compound & system & functional & remark & isotropic part of the ²⁹Si hyperfine tensor [MHz] & anisotropic part b of the silicon-29 hyperfine interaction (where A∥ = a + 2b) [MHz] \\
\hline
diamond cubic Si & hydrogen-tin pair (H$_{\mathrm{i}}$–Sn$_{\mathrm{Si}}$), charge 0, spin 1/2, about C3v symmetry, nucleus: Si with 4 Si at 2.34 to 2.36 Å and 1 H at 2.69 Å, 3.84 Å from the atom with the most spin, mean of 3 alike & PBEsol on HSE06 geometries & this charge is never the stable one; sensitive to the k-mesh; rough, as it's sensitive to the k-mesh; the isotropic part lacks core polarization & -19.9 & -3.00 \\
4H-SiC & vacancy-silicon pair (VC–SiC), 4H polytype, charge -1, spin 1/2, on the quasi-cubic site of C and the quasi-cubic site of C, about C1 symmetry, nucleus: Si with 3 C at 1.90 to 1.96 Å, 2.89 Å from the atom with the most spin & PBEsol on HSE06 geometries & the isotropic part lacks core polarization & -240 & -16.6 \\